Al on Au's site paired with one Au vacancy in AuAl (space group P2₁/m) (β = 92°) was studied in r2SCAN + transition-state theory with r2SCAN vibrations (remark: this method missed its lab check on diffusion in compounds; a lower path may exist; the path runs obliquely to this direction), where its log D_defect (D in cm²/s, base 10) at 300 °C across (100) equals -13.5.
Within RPBE + transition-state theory with r2SCAN vibrations, the point defect V_{Mo} in Mo₃Al (space group Pm-3n) (remark: the same calculation in r2SCAN missed its lab check on diffusion in compounds) is found to have a lg D of the migrating defect, D in cm² s⁻¹, 300 °C of -15.1.
the Si vacancy on Si/Ti-terminated FeB-type TiSi(001) (ideal cut, lowest-energy termination) was studied in r2SCAN + transition-state theory with r2SCAN vibrations (remark: this method missed its lab check on pure metals' adatoms; may include the magnetism of the slab's underside; uses lower magnetic states in which it wasn't relaxed; this ideal face wouldn't be stable in equilibrium), where its log10 of the defect diffusivity along [010] in cm²/s at 300 °C equals -19.7, its base-10 logarithm of the surface mass-transport coefficient δD in cm³ s⁻¹ in the [010] direction at 100 °C, stoichiometric material equals -57.1, its base-10 logarithm of the surface mass-transport coefficient δD in cm³ s⁻¹ in the [010] direction at 300 °C, stoichiometric material equals -40.1 and its base-10 logarithm of the surface mass-transport coefficient δD in cm³ s⁻¹ in the [010] direction at 400 °C, stoichiometric material equals -35.4.
Within r2SCAN + transition-state theory with r2SCAN vibrations, the Al adatom on Al/Li-terminated L12 Al3Li(110) (top atoms shifted to the lowest form found in the cut's own cell) (remark: this method missed its lab check on pure metals' adatoms; its lowest form is Al on Li's site plus Li adatom; this form of the face wouldn't be stable in equilibrium) is found to have a log10 of the defect diffusivity along [001] in cm²/s at 300 °C of -4.7, a base-10 logarithm of the surface mass-transport coefficient δD in cm³ s⁻¹ in the [001] direction at 100 °C, stoichiometric material of -19.2, a base-10 logarithm of the surface mass-transport coefficient δD in cm³ s⁻¹ in the [001] direction at 300 °C, stoichiometric material of -16.0 and a base-10 logarithm of the surface mass-transport coefficient δD in cm³ s⁻¹ in the [001] direction at 400 °C, stoichiometric material of -15.1.
Within r2SCAN + transition-state theory with r2SCAN vibrations, the Ca adatom on Ca-terminated C15 Al2Ca(311) (ideal cut, lowest-energy termination) (remark: this method missed its lab check on pure metals' adatoms; uses lower magnetic states in which it wasn't relaxed; this ideal face wouldn't be stable in equilibrium) is found to have a log10 of the defect diffusivity along [0-11] in cm²/s at 300 °C of -9.5, a base-10 logarithm of the surface mass-transport coefficient δD in cm³ s⁻¹ in the [0-11] direction at 100 °C, stoichiometric material of -25.7, a base-10 logarithm of the surface mass-transport coefficient δD in cm³ s⁻¹ in the [0-11] direction at 300 °C, stoichiometric material of -19.7 and a base-10 logarithm of the surface mass-transport coefficient δD in cm³ s⁻¹ in the [0-11] direction at 400 °C, stoichiometric material of -18.1.
Within PBEsol + transition-state theory with r2SCAN vibrations, a surface Si vacancy on Si-terminated RhSi(111) (B20 structure) (most stable termination, unreconstructed) (remark: the same calculation in r2SCAN missed its lab check on pure metals' adatoms; this ideal face wouldn't be stable in equilibrium) is found to have a log10 D of the defect itself, not weighted by its concentration, in cm²/s at 300 °C of -12.3, a log10 [δ_sD_s (cm³/s)], 100 °C, stoichiometric compound of -32.3, a log10 [δ_sD_s (cm³/s)], 300 °C, stoichiometric compound of -24.7 and a log10 [δ_sD_s (cm³/s)], 400 °C, stoichiometric compound of -22.6.
the Al vacancy on Al/Nb-terminated D022 Al3Nb(112) (ideal cut) was studied in r2SCAN + transition-state theory with r2SCAN vibrations (remark: this method missed its lab check on pure metals' adatoms; its lowest form is Nb vacancy plus Nb on Al's site; uses lower magnetic states in which it wasn't relaxed), where its log10 of the surface-defect hopping diffusivity in cm²/s at 300 °C, transverse to [11-1] equals -13.2, its base-10 logarithm of the surface mass-transport coefficient δD in cm³ s⁻¹ across [11-1] at 100 °C, stoichiometric material equals -47.0, its base-10 logarithm of the surface mass-transport coefficient δD in cm³ s⁻¹ across [11-1] at 300 °C, stoichiometric material equals -33.7 and its base-10 logarithm of the surface mass-transport coefficient δD in cm³ s⁻¹ across [11-1] at 400 °C, stoichiometric material equals -30.1.
Within PBEsol + transition-state theory with r2SCAN vibrations, Ta on Si's site paired with one Si vacancy in ditantalum silicide (Ta₂Si) (space group I4/mcm) (remark: the same calculation in r2SCAN missed its lab check on diffusion in compounds; a lower path may exist) is found to have a log10 D_defect (cm²/s) at 300 °C, in-plane (⊥ c) of -54.7.
the Al vacancy on the Al/Sc-terminated (211) surface of L1_2 Al₃Sc (most stable termination, unreconstructed) was studied in RPBE + transition-state theory with r2SCAN vibrations (remark: the same calculation in r2SCAN missed its lab check on pure metals' adatoms), where its log10 of the defect diffusivity along [01-1] in cm²/s at 300 °C equals -9.9, its base-10 logarithm of the surface mass-transport coefficient δD in cm³ s⁻¹ in the [01-1] direction at 100 °C, stoichiometric material equals -32.0, its base-10 logarithm of the surface mass-transport coefficient δD in cm³ s⁻¹ in the [01-1] direction at 300 °C, stoichiometric material equals -23.8 and its base-10 logarithm of the surface mass-transport coefficient δD in cm³ s⁻¹ in the [01-1] direction at 400 °C, stoichiometric material equals -21.5.
Within PBEsol + transition-state theory with r2SCAN vibrations, the point defect V_{Si} in iridium monosilicide (IrSi) (space group Pnma) (remark: the same calculation in r2SCAN missed its lab check on diffusion in compounds; the perfect crystal would probably distort at 0 K; the crystal distorts easily, so it may depend on the cell) is found to have a log10 of the defect diffusion coefficient along the b axis in cm²/s at 300 °C of -12.7.
the calcium adatom on the aluminum-terminated (112) face of Al₄Ca in the I4/mmm structure (most stable termination, unreconstructed) was studied in RPBE + transition-state theory with r2SCAN vibrations (remark: the same calculation in r2SCAN missed its lab check on pure metals' adatoms), where its log10 of the defect diffusivity along [-110] in cm²/s at 300 °C equals -7.5, its base-10 logarithm of the surface mass-transport coefficient δD in cm³ s⁻¹ in the [-110] direction at 100 °C, stoichiometric material equals -30.5, its base-10 logarithm of the surface mass-transport coefficient δD in cm³ s⁻¹ in the [-110] direction at 300 °C, stoichiometric material equals -22.7 and its base-10 logarithm of the surface mass-transport coefficient δD in cm³ s⁻¹ in the [-110] direction at 400 °C, stoichiometric material equals -20.5.
Within r2SCAN + transition-state theory with r2SCAN vibrations, the Cu adatom on Al/Cu-terminated C2/m CuAl(100) (ideal cut, lowest-energy termination, cell with β = 125°) (remark: this method missed its lab check on pure metals' adatoms; a lower path may exist; a lower form of the defect may exist; this ideal face wouldn't be stable in equilibrium) is found to have a log10 of the surface-defect hopping diffusivity in cm²/s at 300 °C, transverse to [0-10] of -11.1, a base-10 logarithm of the surface mass-transport coefficient δD in cm³ s⁻¹ across [0-10] at 100 °C, stoichiometric material of -35.7, a base-10 logarithm of the surface mass-transport coefficient δD in cm³ s⁻¹ across [0-10] at 300 °C, stoichiometric material of -26.0 and a base-10 logarithm of the surface mass-transport coefficient δD in cm³ s⁻¹ across [0-10] at 400 °C, stoichiometric material of -23.3.